{"formula": "lanthanum manganese nickel oxide La2MnNiO6", "sg": "P2_1/c, No. 14", "xc": "HSEsol", "net magnetic moment μ [μ_B/atom]": 0.50, "experiment": "saturation moment per atom = 0.496 μB (double perovskite, ceramic, low temperature)"}
{"formula": "Co3Zn intermetallic", "sg": "R-3m, No. 166", "case": "(10-10) surface plane, 5.8-Å-thick slab", "xc": "r2SCAN", "net magnetic moment μ [μ_B/atom]": 1.36}
{"formula": "Mg2Sc3Ni2", "case": "(110) film, about 11 Å thick (on the ordered crystal's own axes)", "xc": "LDA", "net magnetic moment μ [μ_B/atom]": 0.00}
{"formula": "Ni6PtPd5Fe2Mn2", "sg": "Fmmm, No. 69", "xc": "SOGGA11", "net magnetic moment μ [μ_B/atom]": 1.16}
{"formula": "silver molybdenum bromide Ag2MoBr6", "sg": "R-3, No. 148", "xc": "LDA", "net magnetic moment μ [μ_B/atom]": 0.22}
{"formula": "PuIn", "sg": "P4/mmm", "xc": "PBEsol+SOC", "net magnetic moment μ [μ_B/atom]": 2.60}
{"formula": "CoCu2Al", "case": "(11-20) film, about 8 Å thick", "xc": "LDA", "net magnetic moment μ [μ_B/atom]": 0.23}
{"formula": "CoPtCu3 intermetallic", "sg": "Cm, No. 8", "xc": "HSE06", "net magnetic moment μ [μ_B/atom]": 0.43}
{"formula": "HfFeRhAl intermetallic", "sg": "F-43m, No. 216", "case": "(110) surface plane, 4.3-Å-thick slab", "xc": "HSE06", "net magnetic moment μ [μ_B/atom]": 0.44}
{"formula": "copper germanate (CuGeO3)", "sg": "C2/m, No. 12", "xc": "r2SCAN", "remark": "not the ground state", "net magnetic moment μ [μ_B/atom]": 0.20}
{"formula": "Ti5Co3Al2 intermetallic", "sg": "P4/mmm, No. 123", "case": "(101) surface plane, 11.3-Å-thick slab", "xc": "BEEF-vdW", "net magnetic moment μ [μ_B/atom]": 0.23}
{"formula": "ErNiAl", "sg": "P-62m", "xc": "HSE03", "net magnetic moment μ [μ_B/atom]": 1.05, "experiment": "saturation moment per atom = 2.47 μB (Fe2P type, extrapolated from fields up to 20 kOe)"}
{"formula": "KRuOCl4", "sg": "C2/m", "xc": "rev-vdW-DF2", "remark": "doubtful: it relaxed to a cell whose proportions differ from the given one's by over 8%", "net magnetic moment μ [μ_B/atom]": 0.13}
{"formula": "vanadium tin platinum selenide VSnPtSe6", "sg": "Cm, No. 8", "xc": "r²SCAN+D3(BJ)", "net magnetic moment μ [μ_B/atom]": 0.15}
{"formula": "GdPd2In intermetallic", "sg": "Fm-3m, No. 225", "case": "(110) surface plane, 4.8-Å-thick slab", "xc": "r2SCAN", "net magnetic moment μ [μ_B/atom]": 1.81}
{"formula": "manganese silicide Mn3Si4", "sg": "I4/mmm, No. 139", "case": "(101) surface plane, 8.5-Å-thick slab", "xc": "r2SCAN", "net magnetic moment μ [μ_B/atom]": 0.68}
{"formula": "copper nickel oxide CuNiO2", "case": "(100)-cut slab, ≈7-Å-thick layer with the outermost Cu substituted by Ag, indices in the ordered crystal's lattice basis", "xc": "BEEF-vdW", "net magnetic moment μ [μ_B/atom]": 0.09}
{"formula": "TaMnNi6 intermetallic", "sg": "P4/mmm, No. 123", "xc": "PBEsol+SOC", "net magnetic moment μ [μ_B/atom]": 0.54}
{"formula": "Mn3Pt intermetallic", "sg": "Pm-3m, No. 221", "case": "(111) surface plane, 4.1-Å-thick slab", "xc": "mBEEF", "net magnetic moment μ [μ_B/atom]": 2.18}
{"formula": "Fe5Ni intermetallic", "sg": "C2/m, No. 12", "xc": "HSE06", "remark": "not the ground state", "net magnetic moment μ [μ_B/atom]": 2.43}
{"formula": "Ti3Cr5 intermetallic", "sg": "Im-3m, No. 229", "xc": "PBEsol", "remark": "doubtful", "net magnetic moment μ [μ_B/atom]": 0.27}
{"formula": "In4TiVF2Cl8", "sg": "I4/mmm", "xc": "PBEsol", "net magnetic moment μ [μ_B/atom]": 0.19}
{"formula": "gadolinium monosilicide (GdSi)", "case": "(010)-cut slab, ~8 Å thick", "xc": "r2SCAN", "net magnetic moment μ [μ_B/atom]": 3.77}
{"formula": "CoPt7", "sg": "Fm-3m", "xc": "r2SCAN", "net magnetic moment μ [μ_B/atom]": 0.58}
{"formula": "vanadium palladium telluride VPdTe4", "sg": "Cm, No. 8", "case": "nanosheet, 2L", "xc": "rVV10", "net magnetic moment μ [μ_B/atom]": 0.14}
{"formula": "potassium hexabromoiridate(IV) (K2IrBr6)", "sg": "C2/m, No. 12", "xc": "HSE06", "net magnetic moment μ [μ_B/atom]": 0.11}
{"formula": "Pt2NiZn intermetallic", "sg": "I4/mmm, No. 139", "xc": "r2SCAN", "net magnetic moment μ [μ_B/atom]": 0.34}
{"formula": "Fe4ZnGa intermetallic", "sg": "C2/m, No. 12", "case": "(110) surface plane, 7.0-Å-thick slab", "xc": "BEEF-vdW", "net magnetic moment μ [μ_B/atom]": 1.55}
{"formula": "Fe3CoPtNi5", "sg": "Pm", "xc": "r2SCAN", "net magnetic moment μ [μ_B/atom]": 1.43}
{"formula": "IrRhNi2Al4 intermetallic", "case": "(11-20)-cut slab, ≈8-Å-thick layer, film plane {110} in the underlying cubic frame, outermost Al exchanged for Co", "xc": "PBEsol", "net magnetic moment μ [μ_B/atom]": 0.54}
{"formula": "iron oxide Fe5O8", "sg": "C2/m, No. 12", "case": "(110) surface plane, 9.5-Å-thick slab", "xc": "HISS", "net magnetic moment μ [μ_B/atom]": 1.54}
{"formula": "Co4NiPtAl6 intermetallic", "sg": "C2/m, No. 12", "xc": "vdW-DF2", "net magnetic moment μ [μ_B/atom]": 0.18}